cubic AlF3 by GGA-PBE -> shear modulus (VRH average) 75.28 GPa, VRH-averaged elastic modulus E 187.3 GPa, elastic constant C11 289.3 GPa, elastic constant C12 38.38 GPa, elastic constant C44 52.79 GPa
ZrWGe2 [P-6m2, hexagonal] by PET-OMat-S (machine-learned potential) (remark: doubtful: the cell is unstable against strain in DFT) -> elastic constant C11 128.1 GPa, elastic constant C12 170.7 GPa, elastic constant C13 112.6 GPa, elastic constant C33 163.6 GPa, elastic constant C44 79.81 GPa
ZrPtSi2 [Pmc2_1, orthorhombic] by PET-OMAD-S (machine-learned potential) (remark: without LO-TO splitting) -> maximum zone-center phonon frequency (no LO-TO splitting) 370 cm^-1
PbSn2SSe2 [P3m1, trigonal] by PET-OMAD-S (machine-learned potential) -> formation energy from the elements -0.48 eV atom⁻¹
3R-CuAlO2 by GGA-PBEsol -> electron effective mass m* 0.68 m_e
MnFe [P4/nmm, tetragonal], (001)-plane biaxial strain: +1.5% by r²SCAN -> magnetization M 1.73 Bohr magnetons per atom
ordered HgS0.5Te0.5 [P-4m2, tetragonal], (001)-plane biaxial strain: -0.5% by GGA-PBEsol -> strain energy per atom 0.194 meV per atom, mean in-plane normal stress in the tension-positive convention -0.209 GPa
ZrC [P6_3/mmc, hexagonal], NiAs-type starting geometry by GGA-PBEsol -> formation energy from the elements -0.37 eV atom⁻¹; vs observed: ZrC (Fm-3m): formation enthalpy = -48.5 kcal/mol (298 K)